At the PBEsol ΔSCF on r2SCAN+rVV10 geometries level, a C atom (bonded to O and 2 C, and to Ge of the surface) of intact adsorbed acetylacetone (enol) on clean p(2×2)-reconstructed Si0.5Ge0.5(100) surface with asymmetric dimers (adsorbate coverage of 0.82 per nm²) (remark: one random arrangement of the alloy) shows an E_B(C 1s) (adsorbate-free surface E_vac = 0, calibrated to one experimental line) of 290.58 eV.